First-principles data

bare W(110), MoO2Br2 adsorbed on a full inhibitor layer of (dimethylamino)trimethylsilane (bound by SiMe3(NMe2) → SiC5H14N* + ½ H2; 2.0 per nm²), 1.48 nm² cell
functional: transition-state theory on rev-vdW-DF2//r2SCAN+rVV10
remark: not checked against measurements; with estimated vibrations
Arrhenius activation energy Ea,des for desorption of the intact molecule, T = 400 °C: 3.90 eV
log10 k_des (k_des in s⁻¹) for desorption of the intact molecule at 250 °C: -18.5
log10 k_des (k_des in s⁻¹) for desorption of the intact molecule at 400 °C: -10.1
log10 k_des (k_des in s⁻¹) for desorption of the intact molecule at 550 °C: -4.8

amorphous HfO2 film surface with an areal OH density of 6.7/nm², reaction O-H* + HfCl4 → O-HfCl3* + HCl at a full inhibitor layer of phenylphosphonic acid (bound by PhPO3H2 + OH* → PC6H5O3* + H* + H2O; 3.3 per nm²), 10 Pa gas pressure, 1.19 nm² cell
functional: transition-state theory on r2SCAN+rVV10
remark: not checked against measurements; an unconfirmed saddle; one patch of a glass that a learned potential made; with estimated vibrations
log10 of the net turnover frequency in s⁻¹ at 150 °C, neglecting competing reactions: -1.1
log10 of the net turnover frequency in s⁻¹ at 250 °C, neglecting competing reactions: -1.3
log10 of the net turnover frequency in s⁻¹ at 350 °C, neglecting competing reactions: -1.3

pristine Cu(111), reaction [C4H9S]* + Ru(EtCp)(dmpd) → dmpd* + [C4H9S]Ru(EtCp) (Ru(EtCp)(dmpd) = (2,4-dimethylpentadienyl)(ethylcyclopentadienyl)ruthenium) at a full inhibitor layer of butanethiol (bound by BuSH → C4H9S* + ½ H2; 6.1 per nm²), 1.48 nm² periodic slab model
functional: rev-vdW-DF2//r2SCAN+rVV10
remark: not checked against measurements; a surface atom is drawn up, over an unknown barrier; an inhibitor lifts off the surface, over an unknown barrier; from a constrained structure, not a true saddle; its electronic state is in doubt
energy of the transition state with respect to the separated reactants: 4.36 eV
activation energy from the adsorbed state: 4.76 eV

clean (100)-oriented TiN surface, Mo(CO)6 adsorbed on a full inhibitor layer of butanoic acid (bound by nPrCOOH → C4H7O2* + ½ H2; 5.6 per nm²), less one molecule per cell,, 1.78 nm² periodic slab model
functional: optB88-vdW//r2SCAN+rVV10
remark: not checked against measurements
molecular ΔE_ads (negative for binding): -0.55 eV

amorphous SiO2 film surface with an areal OH density of 4.1/nm², reaction O-H* + Si(NCO)4 → O-Si(NCO)3* + HNCO at a full inhibitor layer of (dimethylamino)trimethylsilane (bound by SiMe3(NMe2) + H* → SiC3H9* + C2H7N; 2.8 per nm²), less one molecule per cell,, 10 Pa gas pressure, 1.45 nm² cell
functional: transition-state theory on r2SCAN+rVV10
remark: not checked against measurements; one patch of a glass that a learned potential made; the slab has a lower form; with estimated vibrations
Arrhenius activation energy of the surface reaction starting from the adsorbed state at 250 °C: 1.52 eV
log10 of the pre-exponential factor for the reaction from the adsorbed state in s⁻¹ at 250 °C: 11.1
base-10 logarithm of the unimolecular rate constant from the adsorbed state in s⁻¹ at 250 °C: -3.5
log10 kr (reverse reaction, kr in s⁻¹) at 250 °C: -2.1
log10 of the reaction probability at 250 °C: -13.5

pristine Ru(0001), reaction HfCp(NMe2)3 → Hf(C5H5)(NMe2)2* + NMe2* (HfCp(NMe2)3 = (cyclopentadienyl)tris(dimethylamido)hafnium) at a full inhibitor layer of benzenethiol (bound by PhSH → C6H5S* + ½ H2; 1.9 per nm²), 1.57 nm² periodic slab model
functional: rev-vdW-DF2//r2SCAN+rVV10
remark: not checked against measurements; the inhibitors move aside, over an unknown barrier
energy of the transition state with respect to the separated reactants: 1.46 eV
activation energy from the adsorbed state: 2.22 eV
ETS(inhibited) − ETS(uninhibited), each at its best site: 3.24 eV
reaction energy from the separated reactants to the adsorbed products: 0.34 eV

GaN(0001) with 3/4 ML OH and 1/4 ML H2O on the top-layer Ga atoms, reaction O-H* + RuO4 → O-RuO3(OH)*, 10 Pa gas pressure, 1.05 nm² cell
functional: transition-state theory on rev-vdW-DF2//r2SCAN+rVV10
remark: this method missed its lab check on sticking probabilities; a higher saddle may lie on the way; a lower path may exist; other bonds change too; the polar slab has an unscreened field; the slab has a lower form
Arrhenius activation energy of the surface reaction starting from the adsorbed state at 250 °C: 0.86 eV
base-10 logarithm of the unimolecular rate constant from the adsorbed state in s⁻¹ at 250 °C: 2.5
log10 kr (reverse reaction, kr in s⁻¹) at 250 °C: 11.1
log10 of the site-normalised forward rate (s⁻¹) at 250 °C, reverse step neglected: -6.8

disordered RuO2/Ru(0001) with 3.8 OH nm⁻², a stand-in for ruthenium's native oxide, reaction O-H* + HfCp(OMe)3 → O-Hf(C5H5)(OMe)2* + MeOH (HfCp(OMe)3 = (cyclopentadienyl)trimethoxohafnium), 1.57 nm² periodic slab model
functional: optB88-vdW//r2SCAN+rVV10
remark: not checked against measurements; its electronic state is in doubt; one patch of a glass that a learned potential made; the path is probably at a poor site
ΔEr for non-interacting reactants going to non-interacting products: -0.71 eV
reaction energy from the separated reactants to the separated products, with the surface annealed: -1.13 eV